Computed values

single W atom adsorbed at a close-packed step of Ir(100)
functional: r2SCAN+rVV10
remark: the adatom is metastable, as it's lower once it enters or rearranges the surface
adsorption energy difference between the foot of the step and the terrace (step minus terrace, negative if the step is favored): -0.301 eV

a single Ir adatom at an A step (with a square microfacet) of Pt(111)
functional: RPBE
remark: functionals disagree on its spin
adsorption energy difference between the foot of the step and the terrace (step minus terrace, negative if the step is favored): -1.186 eV

one Zr adatom at the triangular-microfaceted B step of the Pd(111) surface
functional: DFT-PBEsol
remark: the adatom is metastable, as it's lower once it enters or rearranges the surface; the program warned about an electronic state
adsorption energy difference between the foot of the step and the terrace (step minus terrace, negative if the step is favored): -1.254 eV

single Mg atom adsorbed at a close-packed step of Nb(110)
functional: DFT-PBEsol
adsorption energy difference between the foot of the step and the terrace (step minus terrace, negative if the step is favored): -0.581 eV

lone Fe adatom at a square-microfaceted A step on Re(0001)
functional: DFT-PBEsol
adsorption energy difference between the foot of the step and the terrace (step minus terrace, negative if the step is favored): -0.949 eV

one Ni adatom at the triangular-microfaceted B step of the Os(0001) surface
functional: RPBE
adsorption energy difference between the foot of the step and the terrace (step minus terrace, negative if the step is favored): -0.390 eV